Simulation summary

a shorted capacitor of polar (Pca21) Hf0.5Zr0.5O2 (001) between Mo(110) electrodes, 8 cation planes thick, ordered alloy, bcc Mo strained to fit the film, abrupt single-domain model, polarization counted from cubic fluorite, polarized from bottom to top, with one O vacancy between cation planes 6 and 7 from the bottom, on a site that is threefold in the bulk, one per 79 Å², neutral cell, planes counted from the interface that the polarization points away from; r2SCAN+rVV10 (remark: not checked against measurements); plane-resolved DOS at E = EF in cation plane no. 7 0.057 per eV per cation; plane-resolved DOS at E = EF in cation plane no. 8 0.16 per eV per cation
H₂O₂ on the 2×1 Si(100) surface, each dimer half NH₂- and half H-terminated, with the NH₂ ends all on one side of the row, coverage 0.85 per nm², intact; ωB97M-V//r2SCAN+rVV10 (remark: not checked against measurements; at best metastable, as a reacted form is lower in r2SCAN+rVV10); Ead (negative values indicate attraction to the surface) -0.62 eV
InGaZnO₄ (amorphous, low density, 5.53 g/cm³), O atom (bonded to 1 In, 1 Ga and 1 Zn; to 1 In, 1 Ga and 2 Zn without the defect; 2.23 Å from the defect) at an O vacancy holding one H (charge -1; as H on metal; the missing O was bonded to 3 In and 1 Ga; nearest metals Zn at 1.4 Å, In at 1.8 Å, In at 2.3 Å, Ga at 3.0 Å and Ga at 3.5 Å); r2SCAN (remark: such values missed their lab check; a learned potential made the glass; metals trap two of the electrons, and in HSE06 such forms are almost never as stable as charge +1; includes a lasting rearrangement of the glass); oxygen-17 quadrupolar coupling C_Q 5.67 MHz; EFG asymmetry parameter η 0.67
solid BiCl3, molecular crystal, space group Pnma; rev-vdW-DF2 (remark: the crystal's bond lengths may be wrong, to judge by measurements); average Bi–Cl bond length 2.616 Å; shortest intermolecular Cl···Cl distance 3.39 Å; closest approach of bismuth and chlorine atoms in different molecules 3.01 Å
gas-phase reaction cyclo[CH(CH(CH3)2)CH2CH2CH(CH3)CH2CH2] → cyclo[CH(CH3)CH2CH2CHCH2CH2] + CH3CHCH3; ωB97M-V//PBE0-D3(BJ) (remark: not checked against measurements); enthalpy of reaction at 298 K 346.8 kJ/mol
atomic Cl adsorbed on Ni/Si-terminated NiSi(111) precovered with 1.9 acac per nm², 1.54 nm² cell, acac: acetylacetonate; r2SCAN+rVV10//rev-vdW-DF2 (remark: the same calculation in rev-vdW-DF2 missed its lab check on clean surfaces; the clean surface's cell may differ in width); adsorption energy penalty vs. the clean surface (positive = weaker binding) 0.00 eV
Cl solute at the Σ3 (111)[11̄0] STGB in fcc Rh, one solute atom per 0.75 nm²; r2SCAN (remark: only its sign was checked against measurements; the host has moments that may be an artifact); Rice-Wang strengthening energy per solute atom (positive = strengthening, negative = embrittling), solute left at its as-cleaved site -3.63 eV; areal change in separation energy caused by the solute, with no solute rearrangement to other sites on the fracture surface -0.77 J m⁻²
gas-phase reaction WF5Cl → WF5 + Cl; a collision-limit estimate on CCSD(T)//PBE0-D3(BJ) (remark: not checked against measurements); upper-limit estimate of log10(k∞ / s⁻¹) at T = 200 °C -16.6; upper-limit estimate of log10(k∞ / s⁻¹) at T = 300 °C -10.6; upper-limit estimate of log10(k∞ / s⁻¹) at T = 400 °C -6.4
Mg adatom on suspended graphene with a double vacancy in which 4 of the edge carbons are substituted by O; RPBE on r2SCAN+rVV10 geometries (remark: not checked against measurements; the top is a crossing of two electronic states; may not be converged; leaving the opening costs more); Eb for penetration through the sheet, from the landing site 0.30 eV
surface-bound C₂H₄ on PtSi (011) in the b < a < c axis setting, Si-terminated; rev-vdW-DF2; zero-point energy change on adsorption (ΔZPE) 0.07 eV; sum of net atomic Bader charges over the adsorbate -1.12 e; work-function difference between the surface with and without the adsorbate, one adsorbate per 1.58 nm² -0.33 eV; top harmonic vibrational frequency of the adsorbed species 3000 cm⁻¹
4H-SiC [P6₃mc], point defect Se_C, on the 2b site with 4 Si neighbours at a mean 1.88 Å, with the pure elements as reservoirs; r2SCAN with HSE06 band edges (remark: not converged with the cell's size; not checked against measurements); formation energy ΔEf with the Fermi level at the center of the bandgap 3.46 eV; q minimizing the formation energy E_f(q) at EF = Eg/2 above the VBM 2 e
decomposition of adsorbed CH₃C(CH₃)NCCH to adsorbed CH₃C(CH₃)N and adsorbed CHC on Co/Si-terminated CoSi(100); RPBE//rev-vdW-DF2 (remark: the barrier may be too low, as DFT didn't follow the whole path); intrinsic activation energy of the surface step, from the adsorbed reactant 0.97 eV; Ea,app (from the gas-phase reactant) -0.41 eV
CH3N(CH2)CHCHN(CH2)CH2 adsorbed on Ni-terminated δ-Ni2Si(100) (axes b < a < c); r2SCAN+rVV10//rev-vdW-DF2 (remark: the same calculation in rev-vdW-DF2 missed its lab check); formation energy taking CH₄(g), NH₃(g) and H₂(g) as reference states 6.70 eV
gas-phase reaction Al(CH2CHCH2)Cl2 → Al(CH2CHCH)Cl + HCl; ωB97M-V//PBE0-D3(BJ) (remark: not checked against measurements); enthalpy of reaction at 298 K 239.2 kJ/mol
CH₃N adsorption on Si-terminated MnP-type RhSi(011), axes ordered b < a < c; rev-vdW-DF2; minimum adsorbate–surface N–Si distance 1.69 Å; minimum adsorbate–surface N–Rh distance 2.15 Å; maximum C-H bond length within the adsorbate 1.12 Å; adsorbate C–N bond length 1.43 Å
bixbyite In₂O₃, Hᵢ–V_In complex, charge -1, spin 1/2, on the In site with 6 O at a mean 2.19 Å, about C1 symmetry, nucleus: H with 1 O at 0.98 Å, part of the defect, 3.6 Å from the atom with the most spin; HSE06 (remark: this charge is never the stable one); smallest-magnitude principal value of the ¹H hyperfine tensor -1.46 MHz; ¹H hyperfine parameter A2 (principal values ordered by magnitude) -1.79 MHz; strongest principal component of the ¹H hyperfine interaction 3.33 MHz
surface reaction Ti(CH₃C(CH₃)O)(ads) → Ti(ads) + CH₃C(CH₃)O(ads) on Al₃Ti(110) (Al termination); rev-vdW-DF2 (remark: this method puts whole depositions too far uphill); reaction energy at infinite separation of the adsorbed species 1.09 eV
AlMeCl2 adsorbed on bare C54-TiSi2(001), coverage 0.64 per nm², reacted: 2 of its Cl on 1 Ti, its Al on 2 Si and 2 Ti, its C on 1 Ti, 1 of its H on 1 Ti, inserted into a surface bond, and in the surface 2 Si-Si and 2 Si-Ti bonds opened and 1 Si-Ti and 1 Si-Si bonds formed; optB88-vdW (remark: not checked against measurements; the thin slab distorts; counts from the monomer, though the vapour can be largely dimers; the surface is metastable, as it has a lower form; other products may be lower); reactive adsorption energy relative to the gas-phase molecule (negative = exothermic) -2.63 eV
ZrO₂ in the tetragonal P42/nmc structure with Ta replacing 6.25% of the cations and N replacing 3.12% of the anions, stress-free, one quasi-random Zr30Ta2O62N2 cell; r2SCAN+rVV10; effective number of nearest neighbors of N 2.8; d_mean(N), bond length 2.053 Å
CrB-type SrGe, axes c < a < b; r2SCAN + Boltzmann transport with electron-phonon scattering (remark: this method missed its lab check on Hall coefficients for a constant mean free path; so anisotropic that a polycrystal's value can lie far from the mean); low-field ordinary Hall constant at 295 K for a field applied along the a direction (positive if hole-like) -12.3 ×10⁻¹⁰ m³/C; weak-field ordinary Hall coefficient at 295 K with the magnetic field along the b axis 11.5 ×10⁻¹⁰ m³/C; weak-field ordinary Hall constant at 295 K for a c-axis field (positive if hole-like) -15.3 ×10⁻¹⁰ m³/C; ordinary Hall effect (OHE) coefficient averaged over orientations at 295 K (weak field, negative for electrons) -5.37 ×10⁻¹⁰ m³/C; Hall mobility μH limited by electron-phonon scattering (T = 295 K, from orientationally averaged quantities) 15 cm² V⁻¹ s⁻¹
clean Cu(111) surface, reaction Zr(NMe2)4 → C8H23N4Zr* + H* (by C-H scission; Zr(NMe2)4 = tetrakis(dimethylamido)zirconium) at a full inhibitor layer of butanethiol (bound by BuSH → C4H9S* + ½ H2; 6.1 per nm²), 1.48 nm² cell, gas at 10 Pa; transition-state theory on r2SCAN+rVV10 (remark: not checked against measurements; a surface atom is drawn up, over an unknown barrier; from a constrained structure, not a true saddle; with estimated vibrations); Arrhenius activation energy of the surface reaction starting from the adsorbed state at 250 °C 3.17 eV; lg(A/s⁻¹) for the forward reaction of the adsorbed reactant, T = 250 °C 10.7; log10 k_fwd (k_fwd in s⁻¹, adsorbed reactant) at 250 °C -19.8; log10 γ (γ = reaction probability per collision) at 250 °C -35.4
beta-Si₃N₄, point defect Feᵢ, charge +2, spin 2, about Ci symmetry, nucleus: Si with 4 N at 1.70 to 1.77 Å, 2.84 Å from the atom with the most spin, mean of 2 alike; PBEsol on HSE06 geometries; net spin within the atom's Voronoi cell 0.002 electrons
wurtzite AlN with 16.7% Y on the cation sublattice, stress-free, one quasi-random Al40Y8N48 cell; r2SCAN+rVV10; effective number of nearest neighbors of Al 4.0; d_mean(Al), bond length 1.907 Å; effective number of nearest neighbors of Y 4.0; d_mean(Y), bond length 2.208 Å; effective number of nearest neighbors of N 3.7; d_mean(N), bond length 1.924 Å
2H-MoS₂ [P6₃/mmc], point defect Pt_Mo, in the growth that favours it most, with chemical potentials relative to the elements of -1.33 eV for Pt and -2.97 eV for Mo; r2SCAN+rVV10 with HSE06 band edges (remark: the defect may not keep this charge in a larger cell; not checked against measurements); defect formation energy at the valence band maximum (q = +2) 3.78 eV
the gas-phase dissociative ionization e⁻ + Si(OH)(OEt)2 → Si(OEt)2⁺ + OH + 2 e⁻; PBE0-D3(BJ)//ωB97X-D3(BJ) (remark: not checked against measurements); thermodynamic threshold energy at 0 K 11.55 eV
one Ti atom on free-standing pristine hexagonal bilayer SiO2; r2SCAN+rVV10 (remark: this method missed its lab check); binding energy at the most stable site, relative to the free atom (positive = bound) 0.27 eV; energy of the transition state for crossing the sheet, with the free atom as zero 0.26 eV; E_f at the lowest-energy site (μ_Ti = bulk Ti) 4.60 eV; transition-state energy for passing through the sheet, relative to bulk Ti 5.13 eV
amorphous Al₂O₃ film surface with an areal OH density of 7.2/nm², inhibitor layer of ethanethiol (bound by EtSH + OH* → C2H5S* + H2O), 1.11 nm² cell; optB88-vdW//r2SCAN+rVV10 (remark: r2SCAN+rVV10 missed its lab check on layers' densities and losses; one patch of a glass that a learned potential made; the full layer is unfavourable at 200 °C and 100 Pa; the slab has a lower form); stepwise reaction energy per added molecule for a coverage increase from 3.6 to 4.5 molecules/nm² 0.22 eV; stepwise reaction energy per added molecule for a coverage increase from 4.5 to 5.4 molecules/nm² 0.75 eV
gas-phase dissociation Cu(OiPr)⁺ → Cu + OiPr⁺ (rearranged); ωB97M-V//ωB97X-D3(BJ) (remark: not checked against measurements; unsure, as CCSD(T) disagrees); energy of dissociation at 0 K 0.08 eV
HfO2/SiO2 on Si0.75Ge0.25(001) strained to Si, O atom (bonded to 1 Si at 1.61 Å and 1 Sb at 1.96 Å with an angle of 151°; bonded to the added Sb; 0.1 Å into the amorphous SiO2 from the Si0.75Ge0.25/SiO2 interface at the channel's lower face) at a Si dangling bond (backed by two Ge and one O) with Sb in place of the Si (charge 0; at the Si0.75Ge0.25/SiO2 interface at the channel's lower face) in a stack; HSE06 ΔSCF (remark: atoms' shifts narrowly missed their lab check; one small model of the interface; the alloy is an ordered stand-in); O 1s binding energy shift with respect to the average peak position within the amorphous SiO₂ on top of the channel without the defect -2.04 eV
polar orthorhombic ZrO₂ (space group Pca2_1) with 12.5% of the cations replaced by Y and 6.25% of the anions replaced by F, stress-free, one quasi-random Zr28Y4O60F4 cell, single domain, axis 1 the long one and 3 along the polarization as counted from fluorite; r2SCAN (remark: not checked against measurements); C11 340 GPa; C22 365 GPa; C33 362 GPa; C23 126 GPa; C13 104 GPa; C12 133 GPa
amorphous HfO₂ slab terminated by 6.7 F per nm², reaction F* + SiMe3(NMe2) → NMe2* + SiMe3F (SiMe3(NMe2) = (dimethylamino)trimethylsilane), 1.19 nm² cell; HSE06-D3(BJ)//r2SCAN+rVV10 (remark: r2SCAN+rVV10 missed its lab check on barriers; one patch of a glass that a learned potential made; the slab has a lower form); surface reaction barrier starting from the adsorbed state 1.78 eV; ETS relative to the separated reactants 0.12 eV
dissociative electron capture by gaseous GaCl(OH₂) to form atomic chlorine and Ga(OH₂)⁻ (a loose cluster of fragments); ωB97M-V//ωB97X-D3(BJ) (remark: not checked against measurements); thermodynamic threshold energy at 0 K 4.51 eV